Simulation summary

Formula & Symmetry & Functional & Remark & E_form [eV per atom] \\
\hline
YCr2Ga2 & I4/mmm & r2SCAN & - & -0.35 \\
Ca2MgSe3 & Immm & PET-OMat-S (machine-learned potential) & - & -1.73 \\
SrTaSb2 & R-3m & revTPSS & doubtful: it includes the strain energy of another functional's geometry & -0.32 \\
InAl2As2Sb & Cm & vdW-DF-cx & doubtful: it includes the strain energy of another functional's geometry & -0.25 \\
HfSbO4 & C2/m & vdW-DF2 & - & -2.36 \\
Pd3Zn & Imm2 & MACE-MPA-0 (machine-learned potential) & - & -0.31 \\
C8H6Br4 & P-1 & rVV10 & - & -0.15 \\
Mg8SnSi3O16 & Pm & PBEsol & - & -2.74 \\